Computed values

Calculations on the reaction Si-O + HF → Si-F + H-O of one molecule with one Si-O bond in amorphous SiOCN containing 11 atomic percent hydrogen (modeled as Si₄₀O₄₀N₁₈C₁₀H₁₄) (for one representative 1.62 Å Si–O bond, attacked Si coordinated by 3 O and 1 N, leaving O by 2 Si, Si–O–Si angle 120°) with transition-state theory on r2SCAN+rVV10 (remark: not checked against measurements; the glass is a bond-switching model; the attacked bond doesn't fully break; a higher saddle may lie on the way; no tunnelling or back reaction) yield a log10 of the prefactor in s⁻¹ (including the zero-point term, 900 °C) of 11.6.
With transition-state theory on r2SCAN+rVV10, we obtain for the reaction Si-O + HBr → Si-Br + H-O of one molecule with one Si-O bond in P-doped silica glass (PSG, atomic P/Si = 1/8, Si₃₂P₄O₇₄ supercell) (local geometry of one site selected for a low transition state: Si–O 1.63 Å, Si–O–Si 127°, 4 O nearest neighbours at the attacked Si, 2 Si at the leaving O) (remark: not checked against measurements; the glass is a bond-switching model; rough, as the saddle's unstable mode wasn't resolved; no tunnelling or back reaction) a log10 of the prefactor in s⁻¹ (including the zero-point term, 900 °C) of 11.7.
Calculations on the reaction Si-CH3 + HBr → Si-Br + CH4 of one molecule with one Si-CH3 bond in Si₂₇C₁₈O₄₅H₅₄ supercell representing low-k OSG (SiCOH) with 2 terminal methyls per 3 Si (representative scissile bond of 1.83 Å, attacked Si center bearing 3 O and 1 C, departing C bearing 3 H and 1 Si, angled 109°, 110° and 113° from that bond) with transition-state theory on r2SCAN+rVV10 (remark: not checked against measurements; the glass is a bond-switching model; other bonds change too; no tunnelling or back reaction) yield a log10 of the prefactor in s⁻¹ (including the zero-point term, 25 °C) of 11.8, a log10 of the rate constant in s⁻¹ (once the molecule is beside the bond, 400 °C) of -2.9, a log10 of the rate per bond in s⁻¹ (in equilibrium with the gas at 1 bar, 400 °C) of -7.3, a log10 of the prefactor in s⁻¹ (including the zero-point term, 400 °C) of 12.0, a log10 of the rate constant in s⁻¹ (once the molecule is beside the bond, 900 °C) of 3.5 and a log10 of the rate per bond in s⁻¹ (in equilibrium with the gas at 1 bar, 900 °C) of -2.0.
Calculations on the reaction Si-O + HF → Si-F + H-O of one molecule with one Si-O bond in low-density SiO₂ glass (one site picked for a low-lying product, d(Si–O) = 1.63 Å, ∠Si–O–Si = 160°, attacked Si bound to 4 O, leaving O to 2 Si) with transition-state theory on r2SCAN+rVV10 (remark: not checked against measurements; the glass is a bond-switching model; no tunnelling or back reaction) yield a log10 of the prefactor in s⁻¹ (including the zero-point term, 25 °C) of 13.3, a log10 of the rate constant in s⁻¹ (once the molecule is beside the bond, 400 °C) of 5.0, a log10 of the rate per bond in s⁻¹ (in equilibrium with the gas at 1 bar, 400 °C) of 1.4, a log10 of the prefactor in s⁻¹ (including the zero-point term, 400 °C) of 12.5, a log10 of the rate constant in s⁻¹ (once the molecule is beside the bond, 900 °C) of 7.9 and a log10 of the rate per bond in s⁻¹ (in equilibrium with the gas at 1 bar, 900 °C) of 3.2.
Calculations on the reaction Si-Si + H2O → Si-OH + H-Si of one molecule with one Si-Si bond in amorphous hydrogenated silicon-rich nitride (SiN:H) with 13 atomic percent hydrogen (simulation cell Si₅₂N₅₆H₁₆) (at one 2.37 Å bond picked for a low product, with the attacked Si bonded to 3 N and 1 Si, and the leaving Si to 3 N and 1 Si at angles of 98°, 98° and 117° to the bond) with transition-state theory on r2SCAN+rVV10 (remark: not checked against measurements; the glass is a bond-switching model; no tunnelling or back reaction) yield a log10 of the prefactor in s⁻¹ (including the zero-point term, 900 °C) of 13.5.
With transition-state theory on r2SCAN+rVV10, we obtain for the reaction Si-H + HF → Si-F + H2 of one molecule with one Si-H bond in amorphous Si₄₀C₄₄H₆₀ (SiC:H, [H] = 42 at.%) (single site chosen for low TS energy, bond length: 1.49 Å, attacked Si coordination: H 1.49 Å, C 1.85 Å, C 1.93 Å, C 1.97 Å, leaving H coordination: 1 Si) (remark: not checked against measurements; the glass is a bond-switching model; no tunnelling or back reaction) a log10 of the prefactor in s⁻¹ (including the zero-point term, 25 °C) of 13.7, a log10 of the rate constant in s⁻¹ (once the molecule is beside the bond, 400 °C) of 4.0, a log10 of the rate per bond in s⁻¹ (in equilibrium with the gas at 1 bar, 400 °C) of -0.2, a log10 of the prefactor in s⁻¹ (including the zero-point term, 400 °C) of 13.0, a log10 of the rate constant in s⁻¹ (once the molecule is beside the bond, 900 °C) of 7.6 and a log10 of the rate per bond in s⁻¹ (in equilibrium with the gas at 1 bar, 900 °C) of 2.4.
Calculations on the reaction Si-C + H2S → Si-SH + H-C of one molecule with one Si-C bond in hydrogenated amorphous silicon carbonitride (SiCN:H) with 39% H (modelled as Si36N22C28H54) (at one 1.85 Å bond picked as typical, with the attacked Si bonded to 1 H, 1 N and 2 C, and the leaving C to 1 H and 3 Si at angles of 106°, 110° and 116° to the bond) with transition-state theory on r2SCAN+rVV10 (remark: not checked against measurements; the glass is a bond-switching model; rough, as the saddle's unstable mode wasn't resolved; no tunnelling or back reaction) yield a log10 of the prefactor in s⁻¹ (including the zero-point term, 900 °C) of 12.5.
With transition-state theory on r2SCAN+rVV10, we obtain for the reaction Si-N + H2 → Si-H + H-N of one molecule with one Si-N bond in amorphous Si3N4 (at one 1.79 Å bond picked for a low transition state, with the attacked Si bonded to 4 N, and the leaving N to 3 Si at angles of 108° and 123° to the bond) (remark: not checked against measurements; a learned potential made the glass; other bonds change too; no tunnelling or back reaction) a log10 of the prefactor in s⁻¹ (including the zero-point term, 25 °C) of 13.2, a log10 of the rate constant in s⁻¹ (once the molecule is beside the bond, 400 °C) of 8.0, a log10 of the rate per bond in s⁻¹ (in equilibrium with the gas at 1 bar, 400 °C) of -5.6, a log10 of the prefactor in s⁻¹ (including the zero-point term, 400 °C) of 12.8, a log10 of the rate constant in s⁻¹ (once the molecule is beside the bond, 900 °C) of 9.9 and a log10 of the rate per bond in s⁻¹ (in equilibrium with the gas at 1 bar, 900 °C) of -0.5.
With transition-state theory on r2SCAN+rVV10, we obtain for the reaction Si-C + HCl → Si-Cl + H-C of one molecule with one Si-C bond in organosilicate glass (SiCOH) with CH2 as a quarter of its bridges (modelled as Si32C16O48H32) (at one 1.86 Å bond picked as typical, with the attacked Si bonded to 2 O and 2 C, and the leaving C to 2 H and 2 Si at angles of 107°, 110° and 115° to the bond) (remark: not checked against measurements; the glass is a bond-switching model; rough, as the saddle's unstable mode wasn't resolved; no tunnelling or back reaction) a log10 of the prefactor in s⁻¹ (including the zero-point term, 900 °C) of 12.4.
Calculations on the reaction Si-CH3 + H2 → Si-H + CH4 of one molecule with one Si-CH3 bond in carbon-doped oxide (SiCOH) with one CH3 for every three Si (amorphous Si₃₀C₁₀O₅₅H₃₀ model) (representative scissile bond of 1.84 Å, attacked Si center bearing 3 O and 1 C, departing C bearing 3 H and 1 Si, angled 111°, 111° and 111° from that bond) with transition-state theory on r2SCAN+rVV10 (remark: not checked against measurements; the glass is a bond-switching model; other bonds change too; no tunnelling or back reaction) yield a log10 of the prefactor in s⁻¹ (including the zero-point term, 25 °C) of 10.1, a log10 of the rate constant in s⁻¹ (once the molecule is beside the bond, 400 °C) of -12.0, a log10 of the rate per bond in s⁻¹ (in equilibrium with the gas at 1 bar, 400 °C) of -15.9, a log10 of the prefactor in s⁻¹ (including the zero-point term, 400 °C) of 10.2, a log10 of the rate constant in s⁻¹ (once the molecule is beside the bond, 900 °C) of -2.7 and a log10 of the rate per bond in s⁻¹ (in equilibrium with the gas at 1 bar, 900 °C) of -6.4.
Calculations on the reaction B-O + HF → B-F + H-O of one molecule with one B-O bond in borosilicate glass with four B to 15 Si (modelled as Si30B8O72) (at one 1.36 Å bond picked as typical, with the attacked B bonded to 3 O, and the leaving O to 1 B and 1 Si at an angle of 143° to the bond) with transition-state theory on r2SCAN+rVV10 (remark: not checked against measurements; the glass is a bond-switching model; no tunnelling or back reaction) yield a log10 of the prefactor in s⁻¹ (including the zero-point term, 900 °C) of 12.1.
Calculations on the reaction Si-O + HCl → Si-Cl + H-O of one molecule with one Si-O bond in OH-containing amorphous SiO₂ (OH/Si molar ratio 1/6, cell composition Si₃₆O₇₅H₆) (a single typical 1.6 Å bond between the attacked Si (bound to 4 O) and the leaving O (bound to 2 Si, bond angle 150°)) with transition-state theory on r2SCAN+rVV10 (remark: not checked against measurements; the glass is a bond-switching model; no tunnelling or back reaction) yield a log10 of the prefactor in s⁻¹ (including the zero-point term, 25 °C) of 10.6, a log10 of the rate constant in s⁻¹ (once the molecule is beside the bond, 400 °C) of -4.7, a log10 of the rate per bond in s⁻¹ (in equilibrium with the gas at 1 bar, 400 °C) of -8.3, a log10 of the prefactor in s⁻¹ (including the zero-point term, 400 °C) of 10.9, a log10 of the rate constant in s⁻¹ (once the molecule is beside the bond, 900 °C) of 2.0 and a log10 of the rate per bond in s⁻¹ (in equilibrium with the gas at 1 bar, 900 °C) of -2.6.
With transition-state theory on r2SCAN+rVV10, we obtain for the reaction Si-H + NH3 → Si-NH2 + H2 of one molecule with one Si-H bond in hydrogenated amorphous silicon nitride (SiN:H) with 20% H (modelled as Si44N62H26) (at one 1.48 Å bond picked as typical, with the attacked Si bonded to H at 1.48, N at 1.73, N at 1.74 and N at 1.81 Å, and the leaving H to 1 Si) (remark: not checked against measurements; the glass is a bond-switching model; no tunnelling or back reaction) a log10 of the prefactor in s⁻¹ (including the zero-point term, 25 °C) of 14.2, a log10 of the rate constant in s⁻¹ (once the molecule is beside the bond, 400 °C) of -2.0, a log10 of the prefactor in s⁻¹ (including the zero-point term, 400 °C) of 13.1, a log10 of the rate constant in s⁻¹ (once the molecule is beside the bond, 900 °C) of 4.1 and a log10 of the prefactor in s⁻¹ (including the zero-point term, 900 °C) of 12.7.
With transition-state theory on r2SCAN+rVV10, we obtain for the reaction B-N + NH3 → B-NH2 + H-N of one molecule with one B-N bond in amorphous SiBCN containing 8 atomic percent hydrogen (modeled as Si₂₈B₂₄N₅₄C₈H₁₀) (scission of a representative 1.45 Å B–N bond, attacked B attached to 2 N and 1 C, leaving-group N to 1 B and 2 Si at 104° and 116° relative to the scissile bond) (remark: not checked against measurements; the glass is a bond-switching model; other bonds change too; includes the molecule's move from another atom, where it may react more easily; the attacked bond doesn't fully break; no tunnelling or back reaction) a log10 of the prefactor in s⁻¹ (including the zero-point term, 25 °C) of 15.6, a log10 of the prefactor in s⁻¹ (including the zero-point term, 400 °C) of 14.2 and a log10 of the prefactor in s⁻¹ (including the zero-point term, 900 °C) of 13.9.
Calculations on the reaction Hf-O + H2 → Hf-H + H-O of one molecule with one Hf-O bond in amorphous HfO2 (at one 2.2 Å bond picked as typical, with the attacked Hf bonded to 8 O, and the leaving O to 3 Hf at angles of 103° and 144° to the bond) with transition-state theory on r2SCAN+rVV10 (remark: not checked against measurements; a learned potential made the glass; other bonds change too; includes the molecule's move from another atom, where it may react more easily; rough, as the saddle's unstable mode wasn't resolved; the attacked bond doesn't fully break; a higher saddle may lie on the way; no tunnelling or back reaction) yield a log10 of the prefactor in s⁻¹ (including the zero-point term, 25 °C) of 12.1, a log10 of the prefactor in s⁻¹ (including the zero-point term, 400 °C) of 11.9 and a log10 of the prefactor in s⁻¹ (including the zero-point term, 900 °C) of 11.7.
With transition-state theory on r2SCAN+rVV10, we obtain for the reaction C=C + H2O → C(OH)-CH of one molecule with one C=C bond in C₉₆H₅₄ model of a-C:H at 36 at% H (at one 1.34 Å bond picked for a low transition state, with the attacked C bonded to 3 C, and the double bond's other C to 1 H and 2 C at angles of 116° and 128° to the bond) (remark: not checked against measurements; the glass is a bond-switching model; no tunnelling or back reaction) a log10 of the prefactor in s⁻¹ (including the zero-point term, 900 °C) of 13.5.
Calculations on the reaction P-O + H2 → P-H + H-O of one molecule with one P-O bond in borophosphosilicate glass with three B and two P to 14 Si (modelled as Si28B6P4O75) (at one 1.56 Å bond picked for a low transition state, with the attacked P bonded to 4 O, and the leaving O to 1 P and 1 Si at an angle of 152° to the bond) with transition-state theory on r2SCAN+rVV10 (remark: not checked against measurements; the glass is a bond-switching model; other bonds change too; the highest of 3 saddles; the H passes by way of another atom; rough, as the saddle's unstable mode wasn't resolved; a higher saddle may lie on the way; no tunnelling or back reaction) yield a log10 of the prefactor in s⁻¹ (including the zero-point term, 900 °C) of 12.0.
With transition-state theory on r2SCAN+rVV10, we obtain for the reaction Si-O + HCl → Si-Cl + H-O of one molecule with one Si-O bond in amorphous Si₄₂C₁₀O₆₄ cell representing H-free SiOC with 9 at.% C (single site chosen for a low-energy transition state: bond length 1.65 Å, Si under attack with 3 O and 1 C neighbors, departing O with 2 Si neighbors and a bond angle of 92°) (remark: not checked against measurements; the glass is a bond-switching model; the highest of 2 saddles; no tunnelling or back reaction) a log10 of the prefactor in s⁻¹ (including the zero-point term, 900 °C) of 12.8.
With transition-state theory on r2SCAN+rVV10, we obtain for the reaction Si-O + H2O → Si-OH + H-O of one molecule with one Si-O bond in amorphous organosilicate dielectric (SiCOH) containing one -CH3 group per silicon atom (simulated as Si₂₂C₂₂O₃₃H₆₆) (for one representative 1.62 Å Si–O bond, attacked Si coordinated by 3 O and 1 C, leaving O by 2 Si, Si–O–Si angle 168°) (remark: not checked against measurements; the glass is a bond-switching model; no tunnelling or back reaction) a log10 of the prefactor in s⁻¹ (including the zero-point term, 900 °C) of 12.2.
Calculations on the reaction Si-O + H2 → Si-H + H-O of one molecule with one Si-O bond in FSG (SiOF) with 7 at.% F (modeled as Si₃₆F₈O₆₈) (a single typical 1.62 Å bond between the attacked Si (bound to 4 O) and the leaving O (bound to 2 Si, bond angle 150°)) with transition-state theory on r2SCAN+rVV10 (remark: not checked against measurements; the glass is a bond-switching model; no tunnelling or back reaction) yield a log10 of the prefactor in s⁻¹ (including the zero-point term, 25 °C) of 8.6, a log10 of the rate constant in s⁻¹ (once the molecule is beside the bond, 400 °C) of -12.0, a log10 of the rate per bond in s⁻¹ (in equilibrium with the gas at 1 bar, 400 °C) of -13.8, a log10 of the prefactor in s⁻¹ (including the zero-point term, 400 °C) of 8.7, a log10 of the rate constant in s⁻¹ (once the molecule is beside the bond, 900 °C) of -3.3 and a log10 of the rate per bond in s⁻¹ (in equilibrium with the gas at 1 bar, 900 °C) of -5.2.
With transition-state theory on r2SCAN+rVV10, we obtain for the reaction Si-N + H2O → Si-OH + H-N of one molecule with one Si-N bond in amorphous Si2N2O (at one 1.75 Å bond picked as typical, with the attacked Si bonded to 4 N, and the leaving N to 3 Si at angles of 109° and 121° to the bond) (remark: not checked against measurements; a learned potential made the glass; the attacked bond doesn't fully break; no tunnelling or back reaction) a log10 of the prefactor in s⁻¹ (including the zero-point term, 25 °C) of 14.0, a log10 of the rate constant in s⁻¹ (once the molecule is beside the bond, 400 °C) of -5.4, a log10 of the rate per bond in s⁻¹ (in equilibrium with the gas at 1 bar, 400 °C) of -10.8, a log10 of the prefactor in s⁻¹ (including the zero-point term, 400 °C) of 12.9, a log10 of the rate constant in s⁻¹ (once the molecule is beside the bond, 900 °C) of 2.1 and a log10 of the rate per bond in s⁻¹ (in equilibrium with the gas at 1 bar, 900 °C) of -4.1.